Calculated properties

Crystal & Space group & System & Theory & Remark & Result \\
\hline
wurtzite GaN & - & germanium on the gallium site adjacent to a hydrogen interstitial (Ge(Ga)–Hᵢ), charge 0, Cs symmetry, local vibrational mode: the 3rd highest of 3 & DFT-r2SCAN & - & mode kinetic energy fraction on the defect H 0.94; angle of the mode eigenvector to the crystallographic c axis at the defect's hydrogen atom 17 degrees \\
zinc-blende Si₀.₅Ge₀.₅ & - & native silicon interstitial (Siᵢ), an ordered alloy, charge +2, Td symmetry, local vibrational mode: the 2nd highest of 2 found about its light atoms, mostly of atoms other than the defect's Si, 3-fold degenerate, in a phonon gap & DFT-r2SCAN & further local modes may be missing & fraction of the mode's kinetic energy on one Si atom 2.48 Å from the defect Si (largest among 4 such atoms) 0.20; mode kinetic energy fraction on the 2nd largest contributor of the 4 Si neighbors 2.48 Å from the defect's Si 0.18; fraction of the mode's kinetic energy on one Si atom 2.48 Å from the defect Si (3rd largest among 4 such atoms) 0.17; proportion of the mode's vibrational kinetic energy carried by one Si neighbour 2.48 Å from the Si of the defect (4th highest of 4 such neighbours) 0.13; mode kinetic energy fraction on the defect Si 0.04; mode KE fraction on one Ge at 2.85 Å from defect Si (max. of 4 values) 0.03 \\
m-HfO₂ & - & aluminum on the hafnium site adjacent to silicon on the hafnium site (Al(Hf)–Si(Hf)), charge -1, C1 symmetry, local vibrational mode: the 3rd highest of 3 & DFT-r2SCAN & may lie within the host's longitudinal optical band & mode kinetic energy fraction on the defect Si 0.24; fraction of the mode's kinetic energy on one O atom 1.65 Å from the defect Si atom 0.23; fraction of the mode's kinetic energy on an O atom 1.66 Å from the defect's Si (larger fraction of 2 such atoms) 0.21; fraction of the mode's kinetic energy on an O atom 1.66 Å from the defect's Si (smaller fraction of 2 such atoms) 0.20; fraction of the mode's kinetic energy on one O atom 1.67 Å from the defect Si atom 0.03 \\
zinc-blende InP & F4̄3m, #216 & hydrogen interstitial (Hᵢ), charge +1, C3v symmetry, local vibrational mode: the 2nd highest of 4 found about its light atoms, a bend or wag of H across its bond to P, 2-fold degenerate & DFT-r2SCAN & further local modes may be missing & mode kinetic energy fraction on the defect H 0.73; squared amplitude of the normalized mass-weighted eigenvector on a P atom 1.42 Å from the defect H 0.20 \\
β-Si₃N₄ & P6₃/m, #176 & antisite nitrogen on the silicon sublattice (N(Si)), charge 0, C1 symmetry, local vibrational mode: the highest of 3 found about its light atoms, mostly of atoms other than the defect's N, in a phonon gap & DFT-r2SCAN & further local modes may be missing & fractional contribution to the mode kinetic energy from the greater contributor of 2 nitrogen atoms 1.46 Å from the defect's nitrogen 0.13; mode localization by kinetic energy fraction on the more weakly participating of 2 N neighbors 1.46 Å from the defect's N 0.13; modal KE fraction (N neighbor, 1.44 Å from defect N) 0.10; normalised kinetic energy distribution (KED) weight of the N atom contributing more to the mode out of 2 nearby 0.07; modal KE fraction (nearby N, lower value of 2) 0.05; fraction of the mode's kinetic energy on a nearby Si atom 0.03 \\
4H-SiC & P63mc & interstitial H next to interstitial O, 4H polytype, charge +1, Cs symmetry, local vibrational mode: the 6th highest of 7, in a phonon gap & DFT-r2SCAN & - & mode kinetic energy fraction on the defect O 0.47; squared amplitude of the normalized mass-weighted eigenvector on a C atom 1.09 Å from the defect H 0.09; squared amplitude of the normalized mass-weighted eigenvector on a Si atom 1.74 Å from the defect O 0.08; squared amplitude of the normalized mass-weighted eigenvector on a Si atom 1.75 Å from the defect O 0.05; mode kinetic energy fraction on the defect H 0.05; normalised kinetic energy distribution (KED) weight of the Si atom contributing more to the mode out of 2 nearby 0.02 \\
diamond-cubic Ge & - & lattice vacancy adjacent to a hydrogen interstitial (V(Ge)–Hᵢ), at the measured lattice, charge -3, C3v symmetry, local vibrational mode: the highest of 2, mainly a stretch of Ge-H & DFT-r2SCAN & the cell may be too small & mode kinetic energy fraction on the defect H 0.99; angle between ⟨111⟩ and the displacement of the defect H atom 0 degrees \\
diamond cubic Si & - & substitutional aluminum adjacent to an oxygen interstitial (Al(Si)–Oᵢ), charge +1, C2v symmetry, local vibrational mode: the 2nd highest of 3, an asymmetric Si-Al-Si stretch & DFT-r2SCAN & - & mode kinetic energy fraction on the defect Al 0.45; squared amplitude of the normalized mass-weighted eigenvector on a Si atom 2.34 Å from the defect Al 0.23; squared amplitude of the normalized mass-weighted eigenvector on a Si atom 2.35 Å from the defect Al 0.22; angle between ⟨110⟩ and the displacement of the defect Al atom 0 degrees \\
quartz (SiO₂) & P3₂21, #154 & silicon vacancy adjacent to a hydrogen interstitial (V(Si)–Hᵢ), charge -1, C1 symmetry, local vibrational mode: the 3rd highest of 3, mainly a stretch of O-O, in a phonon gap & DFT-r2SCAN & may depend on the cell's size and k-points & modal KE fraction (O neighbor, 1.49 Å from defect O) 0.44; mode kinetic energy fraction on the defect O 0.41; squared amplitude of the normalized mass-weighted eigenvector on a Si atom 1.71 Å from the defect O 0.05; angle of the mode eigenvector to the crystallographic c axis at the defect's oxygen atom 32 degrees \\
monoclinic Ga₂O₃ & - & silicon on the gallium site adjacent to a hydrogen interstitial (Si(Ga)–Hᵢ), charge 0, at a 4-fold site of Ga, C1 symmetry, local vibrational mode: the 2nd highest of 5 & DFT-r2SCAN & - & mode kinetic energy fraction on the defect H 0.97 \\
α-Al₂O₃ & R3̄c, #167 & carbon on the aluminum site (C(Al)), charge +1, C3 symmetry, local vibrational mode: the highest of 2, 2-fold degenerate & DFT-r2SCAN & - & mode kinetic energy fraction on the defect C 0.75; fractional contribution to the mode's kinetic energy from the largest contributor of 3 oxygen atoms 1.30 Å from the defect's carbon 0.07; KE(O)/KE(mode) for O at 1.30 Å from defect C (2nd highest ratio of 3 such atoms) 0.07; kinetic energy distribution (KED) fraction for the 3rd most contributing of 3 O atoms located 1.30 Å from the defect C 0.07 \\
monoclinic ZrO₂ & P2₁/c, #14 & strontium on the zirconium site adjacent to a hydrogen interstitial (Sr(Zr)–Hᵢ), charge -1, C1 symmetry, local vibrational mode: the highest of 2, mainly a stretch of O-H & DFT-r2SCAN & the structure may be metastable in r2SCAN & mode kinetic energy fraction on the defect H 0.94; fraction of the mode's kinetic energy on one O atom 0.98 Å from the defect H atom 0.06 \\